Task: estimate the r²SCAN result for a neutral Zr vacancy in Hf3Zr3TaN8 (R-3m, rhombohedral) (30-atom cell).
Answer: electronic DOS in a window of about ±0.4 eV centered on the Fermi energy 0.196 states/eV per atom

Q: What does vdW-DF2 give for a Pd-for-Y substitution in yttrium nickelate (YNiO3) (Pnma, orthorhombic) (1 in 8) (remark: doubtful: the cells may differ in a second way, such as a distortion that only some of them made, so their differences needn't come from the stated change)?
A: The electronic DOS in a window of about ±0.4 eV centered on the Fermi energy is 0.244 states/eV per atom, the spin polarization near the Fermi level is 4.17 % and the max. atomic spin moment m_s is 1.159 Bohr magnetons.

Q: What does GFN1-xTB (tight binding) give for Ta substituting for Nb (site 1 of 2) in NbSe2 (P63/mmc) (1 in 12)?
A: The electronic DOS in a window of about ±0.4 eV centered on the Fermi energy is 0.973 states/eV per atom.

Q: What does PBEsol give for a neutral Al vacancy (14-fold site) in ZrFe4Al8 (I4/mmm, tetragonal) (26-atom cell)?
A: The electronic DOS in a window of about ±0.4 eV centered on the Fermi energy is 0.633 states/eV per atom, the spin polarization near the Fermi level is -21.07 %, the total magnetic moment per cell is 9.57 Bohr magnetons and the max. atomic spin moment m_s is 1.365 Bohr magnetons.

Q: What does PBEsol give for NiPt7Al4 (Pm, monoclinic)?
A: The electronic DOS in a window of about ±0.4 eV centered on the Fermi energy is 0.428 states/eV per atom, the G_Hill is 65.70 GPa, the isotropic Young's modulus in the Voigt–Reuss–Hill (VRH) scheme is 179.5 GPa, the ω_max(Γ) of the simulation cell is 348.0 cm-1, the mixing enthalpy with respect to Pnma Pt2Al and Pnma Ni2Al is -9.764 meV per atom and the polycrystalline Poisson's ratio ν (Hill average) is 0.366.

Q: What does WC give for A15 Mo3Si (Pm-3n)?
A: The electronic DOS in a window of about ±0.4 eV centered on the Fermi energy is 0.492 states/eV per atom.

Q: What does vdW-DF-cx give for a neutral Co vacancy in HfCoAl5 (P4/mmm, tetragonal) (28-atom cell)?
A: The electronic DOS in a window of about ±0.4 eV centered on the Fermi energy is 0.372 states/eV per atom.

Q: What does PBEsol give for a Bi-for-Sn substitution in Mg2ScSn (P4/mmm, tetragonal) (1 in 8)?
A: The electronic DOS in a window of about ±0.4 eV centered on the Fermi energy is 0.430 states/eV per atom.

Task: estimate the HISS result for SrIr2Ge2 (I4/mmm).
Answer: electronic DOS in a window of about ±0.4 eV centered on the Fermi energy 0.201 states/eV per atom

Q: What does HSE12 give for B2 TiRu (Pm-3m, cubic)?
A: The electronic DOS in a window of about ±0.4 eV centered on the Fermi energy is 0.133 states/eV per atom.

Task: estimate the r²SCAN result for Ge substituting for Si (site 1 of 3) in NbTi5Si6 (Immm) (1 in 12).
Answer: electronic DOS in a window of about ±0.4 eV centered on the Fermi energy 0.550 states/eV per atom

Task: estimate the r²SCAN+rVV10 result for an Y-for-Ti substitution (site 2 of 2) in D024 TiPt3 (P63/mmc, hexagonal) (1 in 12).
Answer: electronic DOS in a window of about ±0.4 eV centered on the Fermi energy 0.443 states/eV per atom

Task: estimate the r²SCAN+SOC result for Au3In4Sn2 (P-3m1).
Answer: electronic DOS in a window of about ±0.4 eV centered on the Fermi energy 0.341 states/eV per atom

Task: estimate the r²SCAN-L result for a neutral C vacancy (next to 3 Hf and 3 Zr) in Hf2ZrC3 (C2/m, monoclinic) (24-atom cell).
Answer: electronic DOS in a window of about ±0.4 eV centered on the Fermi energy 0.203 states/eV per atom

Task: estimate the r²SCAN result for La2Cu4ZnSi3 (C222, orthorhombic).
Answer: electronic DOS in a window of about ±0.4 eV centered on the Fermi energy 0.402 states/eV per atom

Task: estimate the PBEsol result for a neutral Al vacancy in MgGa6Al (P4/mmm, tetragonal) (32-atom cell).
Answer: electronic DOS in a window of about ±0.4 eV centered on the Fermi energy 0.401 states/eV per atom